Calculated properties

Within r2SCAN+rVV10, monoclinic AlGa₁₀Zn₂Hf₃ (#5) is found to have a bulk modulus K of 103 GPa.

Within r²SCAN, tetragonal IrFe₂B₂ (#127) is found to have a site magnetic moment (max.) of 2.70 μ_B, a spontaneous magnetization of 0.00 T, a magnitude of the spin polarisation P at the Fermi energy of 0.00 % and a lowest energy among non-FM spin configurations, referenced to FM of -27 meV per magnetic atom.